First-principles data

H-terminated Si(111) (one H per surface Si atom), recoil ejection of SiH from the surface, recoil: 8.74 eV to whole SiH, direction: outward normal, Si-Si bonds to surface: 3, depth of group's Si below highest atom: 1.50 Å, cell: 1.15 nm², temperature: 0 K, one trajectory; r2SCAN molecular dynamics; magnetic moment within the SiH's atomic spheres (at 110.43 fs) 0.28 μB